Simulation summary

rev-vdW-DF2 run on HfH(NH2)Cp adsorbed on Hf/N-terminated HfN(100) finished: q_ads (Bader) = -0.33 e, Δφ on adsorption at 1.03 nm² per adsorbate = -0.08 eV, maximum harmonic vibrational wavenumber of the adsorbate = 3414 cm-1
HSE06 ΔSCF on r2SCAN+rVV10 geometries run on α-cristobalite SiO2(101) with 4.9 single silanols per nm², S atom (in C2H7NSSb; bonded to H and Sb) of the adsorbed product of the step O-Sb(NMe2)2* + H2S → O-Sb(NMe2)(SH)* + HNMe2 (earlier: Sb(NMe2)3 binds at O-H and loses NMe2 as HNMe2), coverage 0.61 per nm² (remark: its lab check passed, but had no case like this; the product may have lower forms; less sure, as electrons probably drifted into a level that the hole pulls down) finished: S 2p3/2 core-level binding energy (CLBE, from the surface's pre-adsorption vacuum level, aligned to one measured peak) = 168.51 eV
r2SCAN+rVV10 run on β-ZrF4(100) bearing one additional ZrF4 unit, reaction Zr* + 4 F* + Hdmae(g) → ZrF3(dmae)(g) + HF(g) (dmae = 2-dimethylaminoethoxide) at the added Zr atom (originally bonded to 6 F), periodic surface cell, 1.54 nm² in area (remark: this method missed its lab check on which materials etch) finished: overall reaction energy, normalized per atom removed = 1.75 eV
CCSD(T)//ωB97X-D3(BJ) run on gaseous MgCp2, name: bis(cyclopentadienyl)magnesium (remark: not checked against measurements; the ion is at best metastable) finished: EA_ad = -0.32 eV, vertical detachment energy (VDE) of the anion = 1.13 eV
PBE0-D3(BJ)/SMD//B3LYP-D4 run on the aqueous cleavage of the Si-N bond of Si(NH2)2(OH)-NHSiH3 (a cluster model of silicon nitride) by H3PO4, 6 further explicit waters, etchant at 1 mol/L, associative path (remark: this method missed its lab check; the change with temperature is unreliable; probably overstates the barrier, as another protonated group would leave first; another path, with a much lower barrier, may be taken instead; ωB97M-V's Si-N barriers are far below those from measured etch rates) finished: lg(k/s⁻¹) per bond from Eyring theory at 80 °C and c(etchant) = 1 mol/L = 5.8, lg(k/s⁻¹) per bond from Eyring theory at 160 °C and c(etchant) = 1 mol/L = 7.4
r2SCAN+rVV10//rev-vdW-DF2 run on reaction Co(Me-amd)2* → Co(CH3NC(CH3)NCH2)(Me-amd)* + H* on Co/Si-terminated CoSi2(110), Me-amd: N,N'-dimethylacetamidinate (remark: the same calculation in rev-vdW-DF2 missed its lab check; may be bound too weakly, as this method favours another spin) finished: Ea from the adsorbed reactant = 0.92 eV, TS energy vs. gas-phase reactant = -2.85 eV
LAK on r2SCAN+rVV10 geometries run on arsenic-doped 2H-MoTe2 (P63/mmc) at a doping level of 4.1×10²⁰ atoms/cm³ (1.56% Te-site substitution), bulk layered material, ordered neutral dopants, lattice constants fixed at pristine r2SCAN+rVV10 values, SOC neglected (remark: not checked against measurements) finished: energy of the conduction valley at K relative to the band edge in the undoped host = 0.171 eV, shift on doping of the K conduction valley relative to the conduction band minimum = -0.016 eV, energy of the K valence-band valley below the valence-band maximum in the undoped host = 0.025 eV, doped-minus-undoped depth of the valence valley at K below the valence band edge = 0.062 eV
HSE06 run on Si on C's site near the interface of SiO2 on 4H-SiC(1-100), 5.6 Å into the 4H-SiC from interface 2, at a site bonded to 4 Si (remark: one site in one model; this method missed its lab check) finished: E(+1/0) − EV in terms of the 4H-SiC valence band edge = 0.34 eV, +1/0 transition level below the CBM of 4H-SiC = 2.79 eV, (+1/0) charge transition level above the VBM of amorphous SiO2 = 2.83 eV, energy from the +1/0 transition level up to the amorphous SiO2 CBM = 4.64 eV
r2SCAN on r2SCAN+rVV10 geometries run on bare (010) surface of NiSi (space group Pnma, b < a and b < c), surface Ni atom (bonded to 4 Si, and to N and Ta of the adsorbate; 0.4 Å above the adsorbate-free surface's top heavy atom) beside reacted Ta(NMe2)5 (split into C8H24N4Ta (on Ni and Si) and C2H6N (on Ni and Si)), surface coverage 0.44 nm⁻² (remark: the thin slab distorts; the surface is metastable, as it has a lower form; other products may be lower) finished: ground-state q_Bader(Ni) = -0.31 e, Bader charge of Ni with the core hole (hole charge included) = 0.04 e
rev-vdW-DF2 on r2SCAN+rVV10 geometries run on Bi adatom on free-standing O-doped 1H-MoSe2 monolayer (one upper-face Se replaced by O) (remark: not checked against measurements; assumes that the spin changes freely) finished: crossing barrier from the upper face to the lower face, with the landed adatom as initial state = 4.98 eV, energy barrier for penetration through the sheet from below, measured from the landing site = 4.79 eV
PBEsol ΔSCF on r2SCAN+rVV10 geometries run on clean Cu(111), C atom (in C8H13Pt; bonded to H, 2 C and Pt; one of 4 alike) of the adsorbed product of the step Pt(MeCp)Me3 → Pt(MeCp)Me2* + Me*, surface coverage 1.14 nm⁻² (remark: not checked against measurements; the product may have lower forms; the hole is probably overscreened in this small cell; a charge-transfer final state, so the main line may lie higher) finished: core-level C 1s binding-energy shift (relative to C bonded to H, 2 C and Pt in gaseous Pt(MeCp)Me3, C-C 1.43 Å, C-Pt 2.33 Å, after adding the adsorbate-free surface's work function) = -0.63 eV
ωB97X-D3(BJ) run on gas-phase reaction Hf(CH3)2Cp2 + HOSiH2OSiH2OH → Hf(OSiH2OSiH2OH)(CH3)2Cp + CpH, second reactant: a molecular model of a pair of neighbouring silanols; surface modeled: silica finished: H-O distance (shorter reacting bond in the second reactant) = 0.96 Å, H-O Mayer bond order (shorter reacting bond in the second reactant) = 0.94, H-O distance (longer reacting bond in the second reactant) = 0.97 Å
HSE06 run on β-Ga2O3, Al(Ga)-Ca(Ga) associate, charge 0, spin 1/2, on the Ga site with 6 O at a mean 2.00 Å and the Ga site with 6 O at a mean 2.00 Å, about C1 symmetry, nucleus: Al with 6 O at 1.88 to 1.96 Å, part of the defect, 1.96 Å from the atom with the most spin finished: quadrupole coupling constant CQ(²⁷Al) = 3.12 MHz, asymmetry parameter of the electric-field-gradient (EFG) tensor = 0.77, integrated spin magnetization in the atom's Voronoi volume = -0.007 electrons, s contribution to the site's PAW-sphere spin magnetisation = -0.002 electrons, PAW-sphere p spin population of the atom = -0.004 electrons, d contribution to the site's PAW-sphere spin magnetisation = -0.002 electrons
HISS run on Ga dangling bond (backed by two As and one O) with Si in place of the Ga near the interface of Al2O3 on Ga-terminated GaAs(001), d = 0.7 Å into GaAs, measured from interface 1 (Al2O3 on the upper, cation-terminated (001) face of GaAs) (remark: one site in one model; the defect moves or rebonds away from this site; the same calculation in HSE06 missed its lab check) finished: +2/+1 trap level above the GaAs valence band edge = 0.43 eV
ωB97M-V//ωB97X-D3(BJ) run on gaseous GeCl2(CO), name: carbonyldichlorogermanium finished: Ge 4p weight in the excess-electron MO of the fragmented anion = 85 %, Cl 3p weight in the excess-electron MO of the fragmented anion = 12 %, root-mean-square radius of the orbital occupied by the excess electron in the dissociated anion = 1.9 angstrom
LDA on rescaled PBEsol geometries run on Rh (Fm-3m), [001] step on the (110) surface, obtained from the unreconstructed stepped (650) surface with single-layer steps and 14.7 Å terraces (remark: rough, as it depends on the slab's thickness; such dipoles came out smaller than the few measured ones) finished: step dipole per period along the edge (positive values lower the work function) = 0.021 D